Formula  Symmetry  Case  Method  Theoretical E<sub>g</sub> [eV]
Hf5MoRu4  P4/mmm  (101) surface, 9.5 Å film  r²SCAN  0.00
tetragonal MnPdNiGa(100) surface  I-4m2, no. 119  film thickness 3.8 Å  GGA-PBEsol  0.00